DFT results

DFT (r2SCAN) gives ZrRbCsF6 [P-3m1, No. 164] (+1.5% strain along the [1-100] axis, no transverse cell relaxation) an E_strained − E_unstrained of 0.107 meV/atom and a σ (uniaxial, tension positive) of 0.658 GPa.
HSE06@PBE gives CsRbCl8 [Pc] (-0.75% biaxial strain in the (100) plane) a theoretical band gap of 3.85 eV.